DFT results

r2SCAN predicts that the (F_i + Sn_Si) complex in diamond cubic Si (Fd-3m) (total spin moment of 0 μB in the +1 charge state and 1 μB in the 0 charge state, with a metastable structure in the +1 charge state) (remark: it has rearranged away from the named sites; one charge is never the lowest (negative U); the pair isn't bound at some charges) has a generalised configuration coordinate offset ΔQ between the +1 and 0 charge states of 2.80 amu^½ Å and a peak atomic displacement for the +1/0 charge-state pair of 0.41 Å.
LAK ΔSCF on r²SCAN geometries gives the O atom (of those within 4 Å) whose 1s level changes most at an O vacancy holding one H (charge +1) in amorphous Ga-Zn oxide (Ga:Zn = 2:1) (remark: not checked against measurements; a learned potential made the glass; without the cell's charged background, about 0.2 eV higher per unit of positive charge; some sites include a lasting rearrangement of the glass) an O 1s core-level shift (CLS) averaged over 25 sites and referenced to the mean O binding energy in the defect-free film of 0.23 eV, a lowest O 1s core-level shift among 25 sites, relative to the mean O 1s binding energy of the defect-free film of -0.86 eV, an E_b(O 1s, highest of 25 sites) − E_b(O 1s, defect-free film mean) of 1.19 eV, a mean core-level binding-energy shift ΔE_B of O 1s (7 sites bonded to 2 Ga and 1 Zn, zero at the O average of the defect-free film) of -0.04 eV, a mean core-level binding-energy shift ΔE_B of O 1s (3 sites bonded to 2 Ga and 2 Zn, zero at the O average of the defect-free film) of 0.49 eV and an O 1s ⟨ΔE_b⟩ over the 8 sites with bonds to 3 Ga (zero at the mean O binding energy of the film without defects) of 0.69 eV.
PBE0-D3(BJ) on r²SCAN+rVV10 geometries gives the reaction Si-O + HBr → Si-Br + H-O of one molecule with one Si-O bond in amorphous HfSiO4 (at one 1.62 Å bond picked as typical, with the attacked Si bonded to 4 O, and the leaving O to 2 Si at an angle of 138° to the bond) (remark: not checked against measurements; a learned potential made the glass; the search is unsure in glasses with a metal) a pre-reactive complex energy relative to the separated reactants (free molecule and empty glass) of 0.13 eV.
r²SCAN+rVV10 gives the ligand transfer Cl* + Al(CH3)3 → CH3* + AlCl(CH3)2, which hands CH3 to a top La atom (originally bonded to 8 Cl) on LaCl3(10-10) facet (1.96 nm² supercell) an interatomic C-La distance in the activated complex (bond made by the reaction) of 2.48 Å, an interatomic Al-Cl distance in the activated complex (bond made by the reaction) of 2.39 Å, a r(Al-C) at the TS, bond broken of 2.90 Å, a r(Cl-La) at the TS, bond broken of 3.13 Å and an ω_imag at the TS, lower bound on its absolute value of 82 cm^-1.
LDA on r²SCAN+rVV10 geometries gives a shorted Hf0.5Zr0.5O2-based FeCAP (Pca21 phase, (001) orientation) with CoSi2(001) electrodes terminated by silicon (8 cation planes thick, ordered alloy, fluorite-type CoSi2 strained to fit the film, abrupt single-domain model, polarization counted from cubic fluorite, with 1/2 O removed for each outermost cation at its top interface, at the bottom electrode) (remark: the same calculation in r2SCAN+rVV10 missed its lab check; the electrode is strained by up to 5.1%; includes any change in the interface's bonding) an electron barrier with polarization pointing away from the electrode minus that with it pointing toward the electrode of -0.13 eV.
HSE06 gives oxygen interstitial near the heterointerface of an amorphous HfO2 film on amorphous InGaZnO4 (0.7 Å inside amorphous InGaZnO4 from interface 2, 1×Hf + 1×In + 1×O bonding in charge state +1, 2×Hf + 1×In in charge state -2) (remark: one site in one model; this method missed its lab check) an isotropic 17O hyperfine splitting constant of the atom bearing the most spin density, in the +1 charge state of -45.3 MHz.
DD-RSH-CAM gives Co_Si in Si2CN4 (Aea2) (remark: this charge state isn't settled) a minimum Co–N interatomic distance in charge state +2 of 1.90 Å, a Δr(Co) from the lattice site, q = +2 of 0.16 Å, a minimum Co–N interatomic distance in charge state +1 of 1.81 Å, a Δr(Co) from the lattice site, q = +1 of 0.18 Å, a minimum Co–N interatomic distance in charge state 0 of 1.82 Å and a Δr(Co) from the lattice site, q = 0 of 0.23 Å.
harmonic transition-state theory on r²SCAN+rVV10//rev-vdW-DF2 predicts that SiHCl3* → SiCl3* + H* on the Si-terminated Mo3Si(110) surface with 3.0 CO/nm² preadsorbed (supercell area of 1.35 nm²) (remark: the same calculation in rev-vdW-DF2 missed its lab check on clean surfaces' barriers; may be too fast, as any rise to the separated fragments isn't counted) has a log10(k_f/s⁻¹) at 200 °C of 11.4, a log10(k_f/s⁻¹) at 300 °C of 11.5 and a log10(k_f/s⁻¹) at 400 °C of 11.6.